First-principles data

Within DFT (r2SCAN), ordered PtIn0.2Al0.8 (P4/mmm) is found to have a density of 13.16 g/cm^3, a mean nearest-neighbour (NN) spacing of 2.645 angstrom, a unit-cell parameter a of 3.146 angstrom, a c of 15.28 angstrom and a mean distance between the Pt site and its first-shell neighbors of 2.781 angstrom.

IrNiRh4Zr2 (Cmmm) was studied in DFT (r2SCAN), where its density equals 11.75 g/cm^3, its mean nearest-neighbour (NN) spacing equals 2.742 angstrom, its unit-cell parameter a equals 7.711 angstrom, its unit cell dimension b equals 7.880 angstrom, its c equals 3.931 angstrom and its average nearest-neighbor distance at the 12-coordinate Ir site equals 2.771 angstrom.

Within hybrid DFT (HSE06), SrCd2H6 (C2/m) is found to have a density of 3.331 g/cm^3, a mean nearest-neighbour (NN) spacing of 1.927 angstrom, a unit-cell parameter a of 12.49 angstrom, a unit cell dimension b of 4.373 angstrom, a c of 8.454 angstrom and a β angle of the conventional unit cell of 136.6 deg.

AgAuNi2Sb4 (P2/m) was studied in DFT (r2SCAN), where its density equals 9.227 g/cm^3, its mean nearest-neighbour (NN) spacing equals 2.657 angstrom, its unit-cell parameter a equals 5.479 angstrom, its unit cell dimension b equals 4.158 angstrom, its c equals 7.182 angstrom and its β angle of the conventional unit cell equals 90.01 deg.